Calculated properties

r2SCAN with spin–orbit coupling predicts that trigonal Sr$_2$Zn$_2$O$_2$TeSe (P3m1) has a spin splitting ΔE$_{VB}$ of 0.00 meV, a spin splitting of the conduction band of 0.00 meV and a coefficient α of the linear-in-k spin splitting in the conduction band of 0.11 eV Å.